Simulation summary

Within revTPSS, Ba2AlTaO6 in #123 is found to have a computed band gap of 0.94 eV.